Simulation summary

Formula, Symmetry, Case, Theory, Remark, Result
h-WO3, P6/mmm, "point defect Ag_W, Ag doping level: 11.1%", r²SCAN, -, lattice constant a 7.384 Å; lattice constant c 3.801 Å; mean distance from the doped site to its 6 nearest neighbours 1.961 Å; change in volume per atom 0.102 %
Zn4Be2SSe5, P3m1, "neutral point defect S_Se (site 4 of 5), supercell size: 48 atoms", HSE, -, calculated widest gap near the Fermi level 2.837 eV; calculated gap between filled and empty levels 2.837 eV
Sc2Te3, C2/m, "(010) slab, 6.1 Å thick", HSEsol, -, electron affinity 3.88 eV
SnHfSr2O6, P21/c, "neutral point defect Sn_Sr, supercell size: 40 atoms", r²SCAN, -, mean outward shift of the defect site's first shell of neighbours 0.086 Å; largest shift of a host atom 0.226 Å
Ag4Y3Mg, P4/mmm, "neutral point defect Va_Y (site 1 of 3), relative to the pure elements, supercell of 32 atoms", LDA, doubtful: it includes the strain energy of another functional's geometry, formation energy 2.35 eV
SnTiZrS6, -, "neutral point defect Sn_Ti in a sheet, relative to the pure elements, supercell of 36 atoms", r²SCAN, doubtful, formation energy 3.04 eV
Nb3V, Fm-3m, "(110) surface, 6.8 Å film", r²SCAN, -, work function 4.69 eV
AlNiMoTa, F-43m, "(110) slab, 4.3 Å thick", LDA, -, density of states within about 0.2 eV of the Fermi level 0.740 states/eV per atom
Zr4FeCu3, P4/mmm, -, HSE03, -, magnetic moment 0.26 μB/atom
TiMoGe4, F222, "(110) surface, 8.5 Å film", GGA-PBEsol, doubtful: the gap is so narrow that the bands may be crossed or inverted, calculated smallest direct gap 0.103 eV
6R-TaS2, -, "point defect Pb_Ta (site 2 of 2), site fraction 1/8", HSE, -, density of states within about 0.4 eV of the Fermi level 0.313 states/eV per atom
Sc3RuCoGa4, P-6, -, r²SCAN, -, volume 16.3 Å³/atom